{"formula": "sinoite (disilicon dinitride oxide)", "case": "Pd_Si", "xc": "DFT-r2SCAN", "remark": "the spin is unsure", "on-site magnetic moment of Pd in the -1 charge state, integrated over the PAW sphere [μB]": 0.52, "on-site magnetic moment of Pd in the -3 charge state, integrated over the PAW sphere [μB]": 0.55}